{"compound": "NbFe2B4", "space_group": "Immm", "method": "r²SCAN", "colour CIELAB (L*)": 77, "colour CIELAB (a*)": 0.00, "colour CIELAB (b*)": 4, "colour CIELAB (C*)": 4}
{"compound": "Zr3TiRh2", "space_group": "P4mm", "method": "r²SCAN", "colour CIELAB (L*)": 82, "colour CIELAB (a*)": 0.00, "colour CIELAB (b*)": 4, "colour CIELAB (C*)": 4}